Calculated properties

We ran r2SCAN with HSE06's shift on amorphous Ta0.48Ti0.38Al0.14O2.17 (remark: a learned potential made the glass) and found that its calculated optical gap E_opt from Tauc extrapolation is 4.30 eV and its refractive index (633 nm) is 2.114.
When amorphous Ge30Ga15Se55 is calculated with r2SCAN with HSE06's shift (remark: a learned potential made the glass; this method failed a lab check: Tauc gap, between like materials), the calculated optical gap E_opt from Tauc extrapolation is 1.20 eV.